Calculated properties

* Na<sub>2</sub>TaNbO<sub>6</sub> (space group R3), biaxially strained by +1% in the (0001) plane: HSE06@PBE calculated minimum direct band gap 6.203 eV
* ordered Sc<sub>0.5</sub>In<sub>0.5</sub>N (space group P4/mmm), at 1.5 gigapascals: HSEsol calculated minimum direct band gap 1.778 eV
* SiGe (space group P-3m1), -1.2% biaxial strain in the (0001) plane: DFT-HSE06 calculated minimum direct band gap 1.234 eV
* K5LiSe3 (space group P-62m), at 2 GPa: HSE06@PBE calculated minimum direct band gap 2.314 eV
* KSbP<sub>2</sub>O<sub>8</sub> (space group R-3): PBE+U calculated minimum direct band gap 3.138 eV
* ottemannite Sn<sub>2</sub>S<sub>3</sub>: DFT (LDA) calculated minimum direct band gap 0.510 eV
* Y2Ga3N5 (space group I4/mmm): DFT-PBE calculated minimum direct band gap 0.490 eV
* SrBPF<sub>10</sub> (space group P-62m): DFT-PBE calculated minimum direct band gap 7.255 eV